MoNi2 (space group P6_3/mmc) by EAM (force field) (remark: without LO-TO splitting) => highest-frequency Γ mode without LO–TO splitting 394 cm-1
AuVF6 (space group R-3) by HSE06 => calculated smallest valence-to-conduction band gap at the same k-point 2.018 eV
AlCuY2 (space group P4/mmm) by HSE06 => density of states within about 0.2 eV of the Fermi energy 0.484 states/eV per atom, Fermi-surface average of vF 4.988 10⁵ m/s
PtSn4 (space group Ccce), -0.5% uniaxial strain along [100] by MS-PBEl => density of states within about 0.2 eV of the Fermi energy 0.318 states/eV per atom
ordered In0.75Ga0.25P0.5As0.5 (space group Cmm2) by PBEsol => formation energy from the elements -0.22 eV/atom
AuCoTi4 (space group P4/mmm) by MACE-MPA-0 (machine-learned potential) => formation energy from the elements -0.33 eV/atom
Ge2SnC2 (space group Ima2) by r2SCAN => a-axis length 2.643 Å, cell parameter along the b axis 6.450 Å, lattice parameter c 19.30 Å, density 5.813 g/cm³, mean nearest-neighbour (NN) spacing 1.944 Å
As3HfNi4PTiZr (space group Pm), -1% biaxial strain in the (001) plane by r2SCAN => calculated Eg 0.00 eV
FeHf2Ti3 (space group R-3m) by MACE-MPA-0 (machine-learned potential) => formation energy from the elements -0.08 eV/atom
Pt5Co2Sn (space group I4/mmm), on the lattice of Ni5Co2Sn by PBEsol => bulk modulus B 696 GPa
Mg3MoN4 (space group Pmn21), +1.5% biaxial strain in the (010) plane, other dimensions held by PBEsol => calculated smallest valence-to-conduction band gap at the same k-point 3.106 eV
AuCs4O2RbS (space group P4/mmm) by TASK (remark: doubtful) => hole effective mass (harmonic mean over directions) 1.968 m_e
ordered ZnTe0.25S0.25Se0.5 (space group P1) by PBEsol => calculated Eg 0.82 eV
Mn4GeC2As (space group P-6m2) by PBEsol => formation energy from the elements -0.14 eV/atom
C6FeMnN6Rb2 (space group Fm-3m), +0.5% uniaxial strain along [111] by HSE06 => largest on-site spin moment 0.868 μB
Ag2CuF4 (space group Cmce) by HSE06 => largest on-site spin moment 0.768 μB
KLaO6Sn2 (space group I-42m), -1% biaxial strain in the (001) plane by r2SCAN => relative change in the (001) interplanar spacing 0.755 %
SnTe (space group Pm-3m), at 2 GPa by r2SCAN => calculated Eg 0.00 eV [experimental value: SnTe (phase not stated) at ambient pressure: band gap 0.3 eV (4.2 K, direct, band order inverted at L)]
Ir2CoNiAl4 (space group P4mm) by HSE06 => lowest q = 0 optical phonon frequency ν_opt (minus sign if imaginary) 89.55 cm-1
CdI6K2Sn (space group R3) by PBEsol => elastic stiffness c13 15.58 GPa, elastic stiffness c33 20.96 GPa, elastic stiffness c44 6.14 GPa, Hill-averaged Poisson ratio 0.376, longitudinal sound velocity vl (polycrystalline) 2.475 km s⁻¹, transverse elastic wave velocity in the polycrystal 1.104 km s⁻¹
Zr4Pd5In (space group P4/mmm), +2% uniaxial strain along [110] by HSE06 => V/N 18.6 Å^3/atom
In3Al3P2As4 (space group P3m1) by HSE06 => onset energy of strong light absorption (abs. coeff. 10/μm) 2.704 eV, reflectance at 589 nm 29.53 %, real part of the complex refractive index at 589 nm 3.373, extinction coefficient k at 589 nm 0.148, real part of the complex refractive index at 193 nm 1.560, extinction coefficient k at 193 nm 2.806
AgCo4Ni3 (space group P3m1), -1.5% biaxial strain in the (0001) plane by HSEsol (remark: doubtful: the run may have ended in a false, metastable or unconverged electronic or spin state) => net spin moment 1.31 μB per atom
Bi2InSe4 (space group R-3m) by optB88-vdW => bulk modulus B 37 GPa
Sr3Lu2O5Te (space group P4/mmm), on the lattice of Sr3Sc2O5Te by PBEsol => elastic stiffness c11 128.2 GPa, elastic stiffness c12 205.1 GPa, elastic stiffness c13 83.44 GPa, elastic stiffness c33 127.9 GPa, elastic stiffness c44 37.44 GPa
sulphuryl chloride (SO2Cl2) (space group Fdd2) by rev-vdW-DF2 => formation energy from the elements -0.86 eV/atom
CuGa3Y2Zn4 (space group P-4m2), +1% biaxial strain in the (100) plane by HSE06 => density of states within about 0.2 eV of the Fermi energy 0.292 states/eV per atom, strain-induced change in total energy 1.903 meV per atom, mean biaxial stress (tension positive) 1.584 GPa
AgKO2 (space group Pmmm), -2% biaxial strain in the (001) plane by SCAN => calculated Eg 1.05 eV
ZnCdO4 (space group P21/c) by SCAN+rVV10 => formation energy from the elements -0.84 eV/atom
Cu7Nb (space group Fm-3m), -1.6% biaxial strain in the (001) plane by r2SCAN (remark: doubtful) => net spin moment 0.23 μB per atom
RaSb2O6 (space group P-31m), +1.5% biaxial strain in the (0001) plane by PET-MAD-S 1.6 (machine-learned potential) => V/N 16.7 Å^3/atom
InPd (space group Pm-3m), +3.6% biaxial strain in the (110) plane by SCAN => V/N 17.8 Å^3/atom